{"compound": "4H-SiC", "space_group": "P63mc", "system": "Cl on C's site next to interstitial H, on the quasi-cubic site of C, net spin 1 μB at charge +1 and 0 μB at charge 0, in a metastable form at charge 0", "method": "r²SCAN", "remark": "depends on the cell's size", "ΔQ (+1/0) [amu^½ Å]": 1.00, "maximum atomic displacement between charge states +1 and 0 [Å]": 0.14}
{"compound": "hexagonal lanthanum oxide", "space_group": "P3̄m1", "system": "point defect Fe(La), net spin 4 μB at charge -1 and 3 μB at charge -2", "method": "HISS", "remark": "it has rearranged away from the named sites", "ΔQ (-1/-2) [amu^½ Å]": 7.93, "maximum atomic displacement between charge states -1 and -2 [Å]": 0.91}
{"compound": "zinc blende gallium phosphide", "space_group": "F4̄3m", "system": "point defect Ge(P), net spin 1 μB at charge 0 and 0 μB at charge -1", "method": "r²SCAN", "remark": "depends on the cell's size", "ΔQ (0/-1) [amu^½ Å]": 0.99, "maximum atomic displacement between charge states 0 and -1 [Å]": 0.05}
{"compound": "β-silicon nitride", "system": "(Va(N)–Ti(Si)) defect complex, on the N site with 3 Si neighbours at a mean 1.74 Å, net spin 1 μB at charge -2 and 2 μB at charge -3", "method": "DD-r2SCAN", "remark": "the spin is unsure", "ΔQ (-2/-3) [amu^½ Å]": 1.19, "maximum atomic displacement between charge states -2 and -3 [Å]": 0.11}
{"compound": "diamond cubic silicon", "space_group": "Fd3̄m", "system": "(Liᵢ–Au(Si)) defect complex, net spin 1 μB at charge -1 and 0 μB at charge -2", "method": "DD-r2SCAN", "ΔQ (-1/-2) [amu^½ Å]": 1.64, "maximum atomic displacement between charge states -1 and -2 [Å]": 0.08}
{"compound": "monoclinic zirconia", "system": "point defect Cl(O), on the O site with 3 Zr neighbours at a mean 2.09 Å, net spin 0 μB at charge +1 and 1 μB at charge 0", "method": "r²SCAN", "ΔQ (+1/0) [amu^½ Å]": 1.32, "maximum atomic displacement between charge states +1 and 0 [Å]": 0.13}
{"compound": "α-quartz silica", "system": "(Hᵢ–F(O)) defect complex, net spin 1 μB at charge -1 and 0 μB at charge -2", "method": "DD-r2SCAN", "remark": "it has rearranged away from the named sites; one charge is never the lowest (negative U); the pair isn't bound at some charges", "ΔQ (-1/-2) [amu^½ Å]": 3.56, "maximum atomic displacement between charge states -1 and -2 [Å]": 0.67}
{"compound": "beta-gallium oxide", "space_group": "C2/m", "system": "point defect Oᵢ, net spin 0 μB at charge 0 and 1 μB at charge -1, in a metastable form at charge 0", "method": "HSE", "remark": "one charge is never the lowest (negative U)", "ΔQ (0/-1) [amu^½ Å]": 6.01, "maximum atomic displacement between charge states 0 and -1 [Å]": 0.89}